We ran r2SCAN meta-GGA on an O atom (bonded to 2 In and 1 Ga; 3.26 Å from the defect) at an O vacancy (charge 0; the missing O was bonded to 2 In, 1 Ga and 1 Zn; nearest metals In at 1.7 Å, Zn at 1.9 Å, Ga at 2.1 Å, In at 2.7 Å and Zn at 3.7 Å) in amorphous 2:1:3 indium-gallium-zinc oxide (remark: such values missed their lab check; a learned potential made the glass) and found that its ¹⁷O QCC (C_Q) is 5.50 MHz and its EFG tensor asymmetry is 0.39.
When interstitial H close to the interface of a nitrided SiO2 layer on 4H-SiC(11-20) (2.1 Å into the amorphous SiO2 from interface 1, bonded to 1 N at charge +1, bonded to 1 Si at charge -1, Fermi level at the VBM of 4H-SiC, against H2 molecules) is calculated with HSE06 hybrid DFT (remark: one site in one model; its rebonding leaves an atom further out short of a bond; not checked against measurements), the E_form(q = 0) is 2.15 eV.
We ran r²SCAN on HSE06 geometries on Co_{La} in hexagonal lanthanum sesquioxide in P-3m1 (charge +3, spin 5/2, about Cs symmetry, nucleus: La with 6 O at 2.33 to 2.63 Å, 3.56 Å from the atom with the most spin) (remark: a lower, rearranged state exists) and found that its ∫(ρ↑ − ρ↓) dV over the atom's Voronoi cell is 0.003 electrons.
We ran r2SCAN meta-GGA on Be_{Si} in moly disilicide in I4/mmm and found that its local magnetic moment on Be is 0 Bohr magnetons, its relaxation volume ΔV_rel is -2.8 Å^3, its minimum Be-Si distance is 2.46 Å and its minimum Be-Mo distance is 2.62 Å.
When Sc on Pb's site in galena (PbS) in Fm-3m is calculated with DD-RSH-CAM + a hydrogenic model with r²SCAN's band mass (remark: spin-orbit coupling matters here, and is left out; less sure for a partly filled d or f shell; this method missed its lab check), the (+1/0) charge transition level above the VBM is 0.59 eV and the (+1/0) charge transition level below the CBM is 0.00 eV.
We ran RPBE on an added Cl atom in Al3Lu in Pm-3m (having taken the site of one Al, which it pushed off) (remark: not checked against measurements; a host atom left its site as it relaxed; may not be converged with the cell's size) and found that its E_f − E_f,min for Cl sites, Al-rich limit bounded by zero native defect formation energy is 1.13 eV, its E_f − E_f,min for Cl sites, Lu-rich limit bounded by zero native defect formation energy is 1.47 eV and its formation energy above that of the most favorable Cl site, for chemical potentials at the middle of their allowed range is 1.06 eV.
We ran LAK with a full core hole on r²SCAN geometries on an O atom (neighbours Ga at 1.83 Å (which has 5 O), Ga at 1.89 Å (5 O), In at 2.13 Å (5 O)) in amorphous InGaZnO4 (cooled at 270 K/ps) (defect-free, quenched sample 5, rearranged to a lower form, 1 eV broadening, energy scale calibrated to ZnO's measured peak) (remark: not checked against measurements; a learned potential made the glass) and found that its cross section at the 1st of 2 maxima in the O K-edge NEXAFS spectrum is 1.02 Mb and its O K-edge absorption cross section at the 2nd of 2 peaks is 0.73 Mb.
When Ga on Al's site next to La on Al's site in alpha-Al2O3 in R-3c (charge -1, spin 1/2, about C1 symmetry, nucleus: O with 3 Al at 1.81 to 1.92 Å and 1 Ga at 1.98 Å, 1.98 Å from the atom with the most spin) is calculated with HSE06 hybrid DFT (remark: this charge is never the stable one), the p contribution to the site's PAW-sphere spin magnetisation is 0.079 electrons.
When a single tungsten atom on the (100) face of niobium is calculated with transition-state theory on r²SCAN+rVV10 (remark: this method missed its lab check on barriers; the program warned about an electronic state), the site-to-site jump frequency per path along the easiest direction at 25 °C is 1.8e-10 s⁻¹, the site-to-site jump frequency per path along the easiest direction at 100 °C is 5.5e-06 s⁻¹, the site-to-site jump frequency per path along the easiest direction at 250 °C is 0.69 s⁻¹ and the site-to-site jump frequency per path along the easiest direction at 400 °C is 460 s⁻¹.
When a Zn atom (bonded to 4 O; to 5 O without the defect; 3.93 Å from the defect) at an O vacancy (charge 0; the missing O was bonded to 3 Ga; nearest metals Ga at 1.3 Å, Ga at 1.8 Å, Ga at 2.9 Å, Zn at 3.4 Å and Ga at 3.5 Å) in non-crystalline Ga-Zn oxide of metal composition Ga:Zn = 2:1 is calculated with HSE06 on r²SCAN geometries (remark: such values missed their lab check; a learned potential made the glass; includes a lasting rearrangement of the glass), the ⁶⁷Zn quadrupole coupling constant (C_Q) is 32.3 MHz.
When B_{i} in MgZnO2 in Pmc21 (alloy with ordered site occupancies) is calculated with HSE06 hybrid DFT, the d_min(B–O), q = +3 is 1.39 Å and the d_min(B–O), q = +1 is 1.36 Å.
We ran r²SCAN+rVV10 on the reaction O-ZnMe* + H2O → O-Zn(OH)* + CH4 (co-reactant's ligand exchange; following O-H* + ZnMe2 → O-ZnMe* + CH4; the grafted Zn is bonded to one O and one OH of the surface) on hydroxylated rutile SnO2(110) with 4.7 terminal OH and 4.7 bridging OH per nm² (A = 1.29 nm² per surface cell) (remark: sensitive to the slab's thickness) and found that its Bader charge on the reacting Zn atom in the transition state is 1.27 e, its Bader charge on the reacting C atom in the transition state is -0.44 e, its Bader charge on the reacting O atom in the transition state is -1.26 e and its Bader charge on the reacting H atom in the transition state is 0.46 e.
When an O atom (bonded to 1 In, 1 Ga and 2 Zn; 3.76 Å from the defect) at an O vacancy holding one H (charge +1; as H on metal; the missing O was bonded to 1 In and 2 Zn; nearest metals Zn at 1.9 Å, In at 1.9 Å, Zn at 1.9 Å, Ga at 3.5 Å and Ga at 3.7 Å) in amorphous In-Ga-Zn oxide (In:Ga:Zn = 1:2:1) is calculated with r2SCAN meta-GGA (remark: not checked against measurements; a learned potential made the glass; includes a lasting rearrangement of the glass; without the cell's charged background, about 0.2 eV higher per unit of positive charge; with the core hole its sign may differ), the ΔE_B(O 1s, initial state) with respect to the pristine-film O average is 0.47 eV and the initial-state O 1s core-level binding energy shift relative to the same atom in the defect-free structure is 0.28 eV.
When an In atom (bonded to 6 O; 3.78 Å from the defect) at an O vacancy (charge +2; the missing O was bonded to 3 In; nearest metals In at 2.1 Å, In at 2.1 Å, In at 2.7 Å, Zn at 3.0 Å and In at 3.8 Å) in non-crystalline In-Zn oxide of metal composition In:Zn = 5:1 is calculated with r2SCAN meta-GGA (remark: such values missed their lab check, which had only other elements; a learned potential made the glass), the ¹¹⁵In quadrupolar coupling constant C_Q is 148 MHz and the EFG tensor asymmetry is 0.42.
We ran LAK ΔSCF on r²SCAN geometries on an O atom (neighbours Ga at 1.80 Å (which has 4 O), Ga at 1.86 Å (4 O), Zn at 2.05 Å (5 O); 3.01 Å from the defect) at an O vacancy (charge 0; the missing O was bonded to 1 In and 2 Ga; nearest metals Ga at 1.8 Å, In at 1.8 Å, Ga at 2.8 Å, Ga at 3.3 Å and Zn at 3.3 Å) in amorphous In-Ga-Zn oxide (In:Ga:Zn = 1:3:2) (remark: not checked against measurements; a learned potential made the glass) and found that its ΔBE(O 1s) relative to the O mean in the defect-free film is -0.86 eV.
We ran r2SCAN meta-GGA on an extra Co atom in amorphous MgAl2O4 (charge +3, Fermi level at mid-gap, mean over cells' lowest sites) (remark: not checked against measurements; a learned potential made the glass) and found that its solution energy with respect to elemental bulk Co is 4.15 eV and its solution energy referenced to the isolated Co atom is -0.47 eV.
When a shorted capacitor of polar (Pca21) Hf0.5Zr0.5O2 (111) between Rh(111) electrodes (6 cation planes thick, ordered alloy, fcc Rh strained to fit the film, abrupt single-domain model, polarization counted from cubic fluorite, with 1/2 F added for each outermost cation at its top interface) is calculated with RPBE on r²SCAN+rVV10 geometries (remark: not checked against measurements; rough, as the potential in the film isn't linear), the Φ_Bn(P↑) − Φ_Bn(P↓), averaged over both interfaces is 0.20 eV.
When vacancy-mediated migration of gallium in OsAl in Pm-3m (substitutional on the Os site, paired with V_Os) is calculated with r2SCAN meta-GGA (remark: not checked against measurements), the solute–vacancy binding energy (positive = attractive) is 0.30 eV.
When HfO2 in the tetragonal P42/nmc structure with Li replacing 6.25% of the cations, charge-balanced by vacancies on 4.69% of the O sites (fully relaxed Hf30Li2O61 supercell, one special quasi-random structure) is calculated with HSE06 on r²SCAN+rVV10 geometries (remark: the same calculation in r2SCAN+rVV10 missed its lab check; the tetragonal cell is distorted, and is tetragonal only on average), the total energy relative to the ferroelectric orthorhombic phase (Pca21) is -33.5 meV per formula unit.
When a single vanadium atom on the (111) face of iridium is calculated with r²SCAN+rVV10, the nearest Ir neighbor distance in the transition-state geometry of the most favorable hop is 2.22 Å, the saddle-point height over the outermost atom of the clean surface, lowest-energy hopping path is 1.73 Å, the net atomic charge from Bader analysis at the saddle of the easiest hop is 1.08 e and the absolute value of the Hirshfeld-projected spin moment on the adatom, easiest-hop TS is 0.90 Bohr magnetons.
We ran PBEsol ΔSCF on r²SCAN geometries on a Hf atom (bonded to 5 O at 1.99 to 2.25 Å and 1 Cl at 2.52 Å; bonded to the added Cl; 3.5 Å into the monoclinic HfO2(001) from the electrode's outer plane) at Cl on O's site (2.2 Å into the monoclinic HfO2(001) from the electrode's outer plane) in a stack of monoclinic HfO2(001) between TaN(001) electrodes (remark: atoms' shifts narrowly missed their lab check; one small model of the interface; the stack has a lower, rebuilt form; without the defect, a final state screened by an electron from the metal, up to 1 eV under the poorly screened one; a final state screened by an electron from the metal, up to 1 eV under the poorly screened one; the frozen core made Hf's shifts 21% too large in test molecules) and found that its Hf 4f core-level shift relative to the same atom in the defect-free structure is -0.04 eV, its Hf 4f ΔBE, initial-state part (with defect minus without, same atom) is 0.16 eV and its ΔE_B^final(Hf 4f), screening term only, vs. the same atom without the defect is -0.20 eV.
When the gas-phase protonolysis TS for TaBr5 + CH3SH → Ta(CH3S)Br4 + HBr (singlet PES) is calculated with ωB97X-D3(BJ), the imaginary frequency ν‡ (absolute value) is 249 cm^-1 and the net Hirshfeld charge on the first reactant moiety is -0.01 e.
We ran rev-vdW-DF2//r²SCAN+rVV10 on the etch step (*Si)(*SiH)SiCl2 + HCl(g) → (*Si)SiCl3 + *SiH2 (HCl breaking the Si-Si chain bond; once the site has reacted with 1 HCl) on slab of Si(110) whose top-layer atoms are each capped with one H (simulation cell of 1.25 nm²) (remark: not checked against measurements) and found that its energy change on adsorption of the intact reactant (negative if bound) is -0.24 eV.
We ran PW6B95-D3(BJ)//ωB97X-D3(BJ) on the complex of GaH2F with BH2F formed when GaHF2 and BH3 exchange ligands in the gas phase (S = 0) (remark: not checked against measurements) and found that its enthalpy at 298 K with respect to the infinitely separated reactants is -153.2 kJ/mol.